Calculated properties

- B2 LuAg: PBE+D3(BJ) average volume per atom 22 Å3/atom
- Ca2CoAg (space group P4/mmm, #123): PBEsol unit cell dimension a 3.441 angstrom, c 7.210 angstrom, theoretical density 4.803 g/cm3, mean nearest-neighbor separation 2.978 angstrom, minimum distance from Ag to its nearest neighbors 3.139 angstrom, distance from silver to the furthest atom in its first coordination sphere 3.605 angstrom